{"compound": "low-density a-InGaZnO4 (ρ = 5.24 g/cm³)", "system": "24 In atoms, no defects, quench #5", "method": "r²SCAN", "remark": "not checked against measurements; a learned potential made the glass", "standard deviation over atoms of the initial-state In 1s shift [eV]": 0.29, "lowest initial-state In 1s binding-energy shift (relative to their mean) [eV]": -0.66, "highest initial-state In 1s binding-energy shift (relative to their mean) [eV]": 0.53}
{"compound": "amorphous In-Ga-Zn oxide (In:Ga:Zn = 2:2:1)", "system": "28 In atoms, defect-free, quenched sample 7", "method": "r²SCAN", "remark": "not checked against measurements; a learned potential made the glass", "standard deviation over atoms of the initial-state In 1s shift [eV]": 0.28, "lowest initial-state In 1s binding-energy shift (relative to their mean) [eV]": -0.67, "highest initial-state In 1s binding-energy shift (relative to their mean) [eV]": 0.69}